Calculated properties

1. Ta$_2$Ga$_5$Co (C222): DFT (PBEsol) (remark: doubtful: it relaxed to a cell whose proportions differ from the given one's by over 8%) mixing energy relative to TaCo$_3$ and TaGa$_3$ in the I4/mmm structure 63.77 meV/atom, Poisson's ratio (Hill) 0.294, polycrystalline longitudinal sound velocity 4.856 km/s, transverse elastic wave velocity in the polycrystal 2.622 km/s, Θ$_D$ (elastic) 354.8 K
2. YSeCl (F$\bar{4}$3m): evGW@r2SCAN calculated minimum direct energy gap 4.299 eV, median energy of optical excitations 7.592 eV
3. ordered Sn$_{0.125}$Si$_{0.375}$Ge$_{0.5}$ (P3m1), under an applied pressure of 1.5 GPa: GFN1-xTB (tight binding) mean density of states in a window of roughly ±0.2 eV centred on E$_F$ 0.097 states/eV per atom
4. AlGeSb (R$\bar{3}$m): DFT (r2SCAN) (remark: without LO-TO splitting) top zone-centre optical mode 384 cm^-1
5. Sc2HfInC (P4/mmm), +0.5% uniaxial strain along [110]: HISS+SOC mean density of states in a window of roughly ±0.2 eV centred on E$_F$ 0.319 states/eV per atom, strain-induced change in total energy 0.335 meV/atom, uniaxial stress σ (positive in tension) 1.162 GPa
6. Sc$_3$Sb$_2$Se (Immm), -2.4% [100] uniaxial strain: hybrid DFT (HSE06) (remark: without LO-TO splitting) top zone-centre optical mode 250 cm^-1
7. BeZn$_2$Te$_3$ (P3m1), under an applied pressure of 1.5 GPa: DFT (r2SCAN) calculated minimum direct energy gap 2.401 eV
8. Pb$_2$Hg$_2$Zn$_3$Te$_7$ (R3m): DFT (PBEsol) conduction-band effective mass 0.58 mₑ
9. B$_4$As$_3$P (Cm): hybrid DFT (HSE06) calculated electronic band gap 1.71 eV
10. MnNb$_2$O$_6$ (C2/m): DFT-LDA largest single-site spin moment (m$_{max}$) 4.304 Bohr magnetons
11. Sc6Sn2O (Fm-3m): DFT (PBEsol) K$_0$ 88 GPa
12. CuAgIn$_2$S$_2$Se$_2$ (P1): HLE17 calculated minimum direct energy gap 0.780 eV